First-principles data

formula  system  method  remark  log10 of the uptake rate on W(110) over that on Si3N4 (150 °C)  log10 of the uptake rate on W(110) over that on Si3N4 (250 °C)  log10 of the uptake rate on W(110) over that on Si3N4 (350 °C)
bare W(110) versus amorphous Si3N4 with 4.3 NH2 and 4.3 NH per nm²  initial uptake of dicarbonyl(methylcyclopentadienyl)(nitrosyl)molybdenum after the inhibitor (dimethylamino)trimethylsilane (100 Pa; a layer with a one-molecule gap in each cell wherever it stays), precursor at 10 Pa  transition-state theory on optB88-vdW//r2SCAN+rVV10 (no better than guessing on published processes)  r2SCAN+rVV10 missed its lab check on sticking probabilities; first steps on ideal surfaces, not a film's selectivity; one patch of a glass that a learned potential made; the slab has a lower form; this approach missed its lab check on selectivity; uptake on W(110) may be too high  9.8  9.0  8.4